Crystal & Case & Method & Remark & E$_{t}$ − E$_{v}$ (+1/0), 4H-SiC [eV] \\
\hline
C on Si's site near the interface of SiO2 on 4H-SiC(11-20) & 2.3 Å into the 4H-SiC from interface 1 & r2SCAN meta-GGA & one site in one model; one charge is only metastable; the same calculation in HSE06 missed its lab check & -0.51 \\